First-principles data

MgCd₂ZnTe₄ [I4̄, No. 82] / Boltzmann equation in r2SCAN+rVV10 / ratio of the best direction's lattice thermal conductivity to the worst's at 300 K by the Boltzmann equation in r2SCAN: 1.08 / lattice thermal conductivity in its worst direction at 300 K by the Boltzmann equation in r2SCAN: 4.38 W/(m K) / mean width of the phonons, as a share of their frequency, in r2SCAN with dispersion forces at 300 K: 1.5 % / mean lattice thermal conductivity at 300 K by the Boltzmann equation in r2SCAN: 4.61 W/(m K)